DFT results

We ran r2SCAN on CuKO in I4/mmm, no. 139 (biaxially strained by -1.5% in the (001) plane) (remark: without LO-TO splitting) and found that its highest Γ-point phonon frequency is 622 cm-1.

We ran rVV10 on Ga4TeSeS2 in R3m (remark: without LO-TO splitting) and found that its highest Γ-point phonon frequency is 301 cm-1.

When CdHgSe₂ in I-42d, no. 122 is calculated with PBEsol (remark: without LO-TO splitting), the highest Γ-point phonon frequency is 188 cm-1.

When LaRhPdAu in Pmmm is calculated with PBEsol (remark: without LO-TO splitting), the highest Γ-point phonon frequency is 165 cm-1.

We ran PBEsol on Cd₈S₆SeTe in R3m, no. 160 (-2% [0001] uniaxial strain) (remark: without LO-TO splitting) and found that its highest Γ-point phonon frequency is 294 cm-1.

We ran HISS on L12 Pt₃Sn in Pm-3m, no. 221 (remark: without LO-TO splitting) and found that its highest Γ-point phonon frequency is 181 cm-1.

When GeS₂ in P3₁21, no. 152 (biaxially strained by +1.5% in the (0001) plane) is calculated with HSE06 (remark: without LO-TO splitting), the highest Γ-point phonon frequency is 418 cm-1.

When MgZn3SeSTe2 in Pm is calculated with r2SCAN (remark: without LO-TO splitting), the highest Γ-point phonon frequency is 329 cm-1.

We ran MACE-MPA-0 (machine-learned potential) on SrMg2La in P4/mmm (remark: without LO-TO splitting) and found that its highest Γ-point phonon frequency is 181 cm-1.

When AsB₆N₅ in Pmm2, no. 25 is calculated with SevenNet-0 (machine-learned potential) (remark: without LO-TO splitting), the highest Γ-point phonon frequency is 1104 cm-1.

We ran MACE-MPA-0 (machine-learned potential) on AgAl₅Ga in P4/mmm, no. 123 (remark: without LO-TO splitting) and found that its highest Γ-point phonon frequency is 254 cm-1.

We ran PET-OMAD-S (machine-learned potential) on Be₃Hg₂S₆Zn in P3m1, no. 156 (remark: without LO-TO splitting) and found that its highest Γ-point phonon frequency is 632 cm-1.

When N₃Nb₂Ta in R32, no. 155 is calculated with PBEsol (remark: without LO-TO splitting), the highest Γ-point phonon frequency is 575 cm-1.

When CrMn₂Pd in Fm-3m, no. 225 is calculated with MACE-MPA-0 (machine-learned potential) (remark: without LO-TO splitting), the highest Γ-point phonon frequency is 213 cm-1.

We ran MACE-MPA-0 (machine-learned potential) on O₉Pb₄Ta₂ in P6₃/m, no. 176 (remark: without LO-TO splitting) and found that its highest Γ-point phonon frequency is 742 cm-1.

When HgSc₂SeTe₃ in P1, no. 1 (in the unit cell of HgAl₂SeTe₃) is calculated with r2SCAN (remark: without LO-TO splitting), the highest Γ-point phonon frequency is 293 cm-1.